Calculated properties

According to RPBE, diffusion of the Ru self-interstitial along the coincidence interface of RuAl(110) with Ti-terminated TiN(111) (13:21 lattice match, 11.3° rotation, strains of 1.7% and -1.2% in TiN) (remark: the same calculation in r2SCAN missed its lab check; an idealized interface) has a segregation energy from the same defect in bulk RuAl (negative if bound) of -1.76 eV.
According to RPBE, diffusion of the pair of substitutional Cl and a vacancy on Ru sites along the Σ5 (210)[001] symmetric tilt grain boundary in CsCl-type RuAl (remark: not checked against measurements) has a segregation energy from the same defect in bulk RuAl (negative if bound) of -1.57 eV.